Computed values

When the (100) surface of Ca2Ir2Al3 (C2/m) (9.4 Å film) is calculated with r2SCAN meta-GGA, the mean distance to the nearest neighbour is 2.580 Å, the distance between the film's outermost nuclei is 7.425 Å and the shortest distance between two atoms is 2.453 Å. We ran DFT (PBEsol) on a slab cut parallel to the (010) plane of BaIr2Sn2 (about 12 Å thick, orientation given in the ordered crystal's axes, with germanium in place of the outermost tin) and found that its mean distance to the nearest neighbour is 2.653 Å, its height between the outermost atoms is 9.597 Å and its distance from a replaced site to the nearest atom of the rest of the film is 2.330 Å. We ran HSE06+D3 on a nanosheet of In4Ga2Te3Se3 (Cm) (layer count 1) and found that its mean distance to the nearest neighbour is 2.633 Å, its height between the outermost atoms is 5.382 Å, its lattice constant a is 4.086 Å and its lattice constant b is 21.29 Å. We ran r2SCAN meta-GGA on a (110)-oriented surface of AuSnBi (F-43m) (9.7-Å-thick slab) and found that its mean distance to the nearest neighbour is 2.829 Å, its distance between the film's outermost nuclei is 8.000 Å and its shortest distance between two atoms is 2.763 Å. When a (110)-oriented surface of Al2CS (I-42d) (10.6-Å-thick slab) is calculated with HSE06 hybrid DFT, the mean distance to the nearest neighbour is 2.003 Å, the distance between the film's outermost nuclei is 9.172 Å and the shortest distance between two atoms is 1.832 Å. When a (100)-oriented surface of Ba2CoB2O6 (C2/m) (12.5-Å-thick slab) is calculated with HSE06 hybrid DFT (remark: not the ground state), the mean distance to the nearest neighbour is 1.687 Å, the distance between the film's outermost nuclei is 12.22 Å and the shortest distance between two atoms is 1.345 Å. When a (100)-oriented surface of CsCl2 (I4/mmm) (9.4-Å-thick slab) is calculated with HSE06 hybrid DFT, the mean distance to the nearest neighbour is 2.726 Å, the distance between the film's outermost nuclei is 7.126 Å and the shortest distance between two atoms is 2.051 Å. We ran HSE06 hybrid DFT on a (001)-oriented surface of thenardite-type Cd2SiO4 (14.8-Å-thick slab) and found that its mean distance to the nearest neighbour is 1.802 Å, its distance between the film's outermost nuclei is 13.44 Å and its shortest distance between two atoms is 1.635 Å. We ran r2SCAN meta-GGA on a (100)-oriented surface of Nb3Ru (Immm) (9.6-Å-thick slab) and found that its mean distance to the nearest neighbour is 2.635 Å, its distance between the film's outermost nuclei is 8.088 Å and its shortest distance between two atoms is 2.511 Å. We ran r2SCAN meta-GGA on the (110) surface of Hf3TaNi2 (Fmm2) (8.8 Å film) and found that its mean distance to the nearest neighbour is 2.572 Å, its distance between the film's outermost nuclei is 7.712 Å and its shortest distance between two atoms is 2.516 Å. We ran r2SCAN meta-GGA on a (001)-oriented surface of AuAg (Imma) (12.1-Å-thick slab) and found that its mean distance to the nearest neighbour is 2.873 Å, its distance between the film's outermost nuclei is 10.27 Å and its shortest distance between two atoms is 2.845 Å. We ran DFT (PBEsol) on a slab cut parallel to the (001) plane of Ti2As (around 14 angstroms thick, outermost titanium swapped out for vanadium) and found that its mean distance to the nearest neighbour is 2.581 Å, its height between the outermost atoms is 11.24 Å and its distance from a replaced site to the nearest atom of the rest of the film is 2.570 Å. When a slab cut parallel to the (11-20) plane of Hf2ZnN (about 10 Å thick, orientation given in the ordered crystal's axes, with cadmium in place of the outermost zinc) is calculated with DFT (PBEsol), the mean distance to the nearest neighbour is 2.323 Å, the height between the outermost atoms is 8.493 Å and the distance from a replaced site to the nearest atom of the rest of the film is 2.981 Å. We ran r2SCAN meta-GGA on a (100)-oriented surface of ScRhCoSi2 (I-4m2) (7.7-Å-thick slab) and found that its mean distance to the nearest neighbour is 2.376 Å, its distance between the film's outermost nuclei is 6.051 Å and its shortest distance between two atoms is 2.216 Å. We ran r2SCAN meta-GGA on the (110) surface of Ti3CrRu4 (P4/mmm) (4.3 Å film) (remark: doubtful) and found that its mean distance to the nearest neighbour is 2.504 Å, its distance between the film's outermost nuclei is 2.276 Å and its shortest distance between two atoms is 2.481 Å. When a (10-10)-oriented surface of Rb2NaP (P6_3/mmc) (4.6-Å-thick slab) is calculated with r2SCAN meta-GGA, the mean distance to the nearest neighbour is 3.012 Å, the distance between the film's outermost nuclei is 3.808 Å and the shortest distance between two atoms is 2.651 Å. When a (110)-oriented surface of YScPd2 (Fm-3m) (7.1-Å-thick slab) is calculated with r2SCAN meta-GGA, the mean distance to the nearest neighbour is 2.839 Å, the distance between the film's outermost nuclei is 5.007 Å and the shortest distance between two atoms is 2.751 Å. We ran r2SCAN meta-GGA on a (010)-oriented surface of Ag3Cu4 (Cm) (6.9-Å-thick slab) and found that its mean distance to the nearest neighbour is 2.498 Å, its distance between the film's outermost nuclei is 5.754 Å and its shortest distance between two atoms is 2.374 Å. We ran r2SCAN meta-GGA on a (010)-oriented surface of LaAlO3 (C2/c) (9.8-Å-thick slab) and found that its mean distance to the nearest neighbour is 1.865 Å, its distance between the film's outermost nuclei is 9.481 Å and its shortest distance between two atoms is 1.723 Å. We ran r2SCAN meta-GGA on the (10-10) surface of Sc3Ru3BP2 (P-62m) (11.3 Å film) and found that its mean distance to the nearest neighbour is 2.434 Å, its distance between the film's outermost nuclei is 9.918 Å and its shortest distance between two atoms is 2.269 Å. When a (100)-oriented surface of Zr6PdIn (I4/mmm) (4.4-Å-thick slab) is calculated with r2SCAN meta-GGA, the mean distance to the nearest neighbour is 2.859 Å, the distance between the film's outermost nuclei is 3.284 Å and the shortest distance between two atoms is 2.679 Å. We ran r2SCAN meta-GGA on the (11-20) surface of ScZrN2 (R-3m) (6.4 Å film) and found that its mean distance to the nearest neighbour is 2.118 Å, its distance between the film's outermost nuclei is 4.601 Å and its shortest distance between two atoms is 2.108 Å. We ran r2SCAN meta-GGA on a (101)-oriented surface of Y2SiSe (I4_1/amd) (10.3-Å-thick slab) and found that its mean distance to the nearest neighbour is 2.806 Å, its distance between the film's outermost nuclei is 9.327 Å and its shortest distance between two atoms is 2.706 Å. We ran r2SCAN meta-GGA on a (10-11)-oriented surface of CaIr2O6 (P-31m) (6.6-Å-thick slab) (remark: doubtful) and found that its mean distance to the nearest neighbour is 1.933 Å, its distance between the film's outermost nuclei is 5.466 Å and its shortest distance between two atoms is 1.790 Å.